{"formula": "InAl2NP2", "sg": "Imm2", "case": "(100) surface, 5.6 Å film", "xc": "DFT-LDA", "remark": "doubtful: it includes the strain energy of another functional's geometry", "surface energy [J/m²]": 1.15}
{"formula": "BaAu3Si", "sg": "R3m", "case": "(11-20) facet, 10.1 Å thick film", "xc": "HSE03", "remark": "doubtful: it includes the strain energy of another functional's geometry", "surface energy [J/m²]": 0.73}
{"formula": "NbNiSi2", "sg": "P4/nmm", "case": "(100) facet, 7.1 Å thick film", "xc": "HISS", "remark": "doubtful: it includes the strain energy of another functional's geometry", "surface energy [J/m²]": 2.66}
{"formula": "ordered Mg1.5Zn0.5Au", "sg": "P4/mmm", "case": "(101) facet, 9.4 Å thick film", "xc": "SevenNet-0 (machine-learned potential)", "surface energy [J/m²]": 0.78}